## monoclinic Cu1 Ge1 O3 (010) [P21/c, #14], 10.1 Å film
hybrid DFT (HSE06) results
remark: doubtful: two programs disagree under PBEsol
surface energy σ: 1.17 J/m^2

## Na2InGaSe4 [I-4], (100) surface, 13.4 Å film
PET-OMat-S (machine-learned potential) results
surface energy σ: 0.35 J/m^2

## rhombohedral Co1 Ir1 (10-11) [R-3m, #166], 9.1 Å film
DFT (PBEsol) results
remark: doubtful: this method may have relaxed the cell to another structure than the given one
surface energy σ: 2.80 J/m^2

## U2Co2Al [P4/mbm], (100) surface, 10.5 Å film
DFT (PBEsol) results
surface energy σ: 2.37 J/m^2

## orthorhombic Ir2 Mo1 (001) [Cmcm, #63], 10.9 Å film
DFT-LDA results
remark: doubtful: it includes the strain energy of another functional's geometry
surface energy σ: 3.45 J/m^2

## trigonal Hf1 N3 Nb1 Ti1 (11-20) [P3m1, #156], 9.3 Å film
DFT (r2SCAN) results
surface energy σ: 2.54 J/m^2

## hexagonal Ca6 Ge1 Pd2 (10-10) [P-62m, #189], 6.7 Å film
hybrid DFT (HSE06) results
remark: doubtful: it includes the strain energy of another functional's geometry
surface energy σ: 0.60 J/m^2

## orthorhombic Hg1 S1 Se2 Zn2 (010) [Imm2, #44], 6.1 Å film
DFT (PBEsol) results
surface energy σ: 0.39 J/m^2